{"formula": "Ti₃Ir₄In", "sg": "P4/mmm", "case": "neutral titanium vacancy defect (site 2 of 3), 32-atom cell", "xc": "r²SCAN+SOC", "N(E) within ~0.4 eV of EF [states/eV per atom]": 0.480}
{"formula": "La₂AgZn₃Ga₄", "sg": "P-4m2", "case": "neutral zinc vacancy defect (4-fold site), 30-atom cell", "xc": "GGA-PBEsol", "N(E) within ~0.4 eV of EF [states/eV per atom]": 0.469}
{"formula": "RuIrO₄", "sg": "I4₁md", "case": "neutral ruthenium vacancy defect, 24-atom cell", "xc": "r²SCAN", "N(E) within ~0.4 eV of EF [states/eV per atom]": 0.523}
{"formula": "Sr4Fe3IrSi4", "sg": "P-4m2", "case": "neutral Fe vacancy (site 3 of 3), 24-atom cell", "xc": "HSE", "N(E) within ~0.4 eV of EF [states/eV per atom]": 0.539}
{"formula": "Cu2AsO4", "sg": "I41/amd", "case": "neutral O interstitial, 28-atom cell", "xc": "GGA-PBEsol", "N(E) within ~0.4 eV of EF [states/eV per atom]": 0.308, "spin polarization near the Fermi level [%]": -37.17, "net μ_spin per cell [μ_B]": 5.873, "maximum site-projected spin moment [μ_B]": 0.503}
{"formula": "NiSi2", "sg": "Fm-3m", "xc": "HSE", "N(E) within ~0.4 eV of EF [states/eV per atom]": 0.247}
{"formula": "FePt₃Ni₈", "sg": "P2/m", "case": "neutral iron-on-platinum antisite (next to 2 Fe and 10 Ni), 24-atom cell", "xc": "AM05", "N(E) within ~0.4 eV of EF [states/eV per atom]": 1.295, "spin polarization near the Fermi level [%]": -50.89, "net μ_spin per cell [μ_B]": 20.95, "maximum site-projected spin moment [μ_B]": 2.889}
{"formula": "Ta₃NbCo₈", "sg": "P3m1", "xc": "GGA-PBEsol", "N(E) within ~0.4 eV of EF [states/eV per atom]": 1.427, "spin polarization near the Fermi level [%]": -3.14, "maximum site-projected spin moment [μ_B]": 0.193}
{"formula": "Zr₂BTe", "sg": "P6₃/mmc", "xc": "GGA-PBEsol", "N(E) within ~0.4 eV of EF [states/eV per atom]": 0.451}
{"formula": "TiNi2Si3", "sg": "I4/mmm", "xc": "HSE", "N(E) within ~0.4 eV of EF [states/eV per atom]": 0.328}
{"formula": "SrMgPd", "sg": "Pnma", "xc": "r²SCAN", "N(E) within ~0.4 eV of EF [states/eV per atom]": 0.421}
{"formula": "Pt₂Ni₂GeSi", "sg": "P4mm", "xc": "TM", "N(E) within ~0.4 eV of EF [states/eV per atom]": 0.201}